unpassivated Si(100) with a p(2×2) buckled-dimer reconstruction, reaction SiH(NMe2)3 → SiH(NMe2)2* + NMe2* (dissociative adsorption), 1.18 nm² cell by rev-vdW-DF2//r2SCAN+rVV10 (remark: r2SCAN+rVV10 missed its lab check on barriers; other bonds change too) → activation energy of the backward reaction 1.17 eV